DFT results

1. Ta2Se3 [P21/m, monoclinic], (100)-plane biaxial strain: +2.4%, cell clamped out of plane: r2SCAN DOS within ~0.2 eV of EF 0.419 states/eV per atom, strain energy per atom 12.63 meV/atom, mean biaxial stress (tension positive) 3.899 GPa